DFT results

| compound | space group | system | method | result |
|---|---|---|---|---|
| Cu4MnSe4 | #12 | - | HSE06 | calculated band gap 0.0 eV |
| Fe5CoGa2 | #55 | - | r²SCAN | formation energy per atom -0.1 eV per atom |
| Ca2SiS4 | Pnma | - | fully quasi-harmonic phonons in HSE06 (with r2SCAN's k-mesh correction) | α_V/3 (300 K, full QHA, HSE06) 10.0 ppm/°C |
| SiAsS | #52 | - | vdW-DF3-opt2 | V/N 23 Å³/atom |
| GdHg3 | P63/mmc | (30-31) surface | PBEsol | surface energy per unit area 0.8 J/m2 |
| Sr2Cu2CoO2Se2 | #139 | - | r²SCAN | largest local moment 2.37 μ_B; saturation magnetic polarisation J_s 0.00 T; FM stabilisation energy against the most favourable competing order -107 meV per magnetic atom |
| Na3YBr6 | #14 | - | r2SCAN+rVV10 | V/N 29 Å³/atom |
| Ca2NiSi | #38 | - | r²SCAN | shear elastic modulus 18 GPa; Young modulus 49 GPa |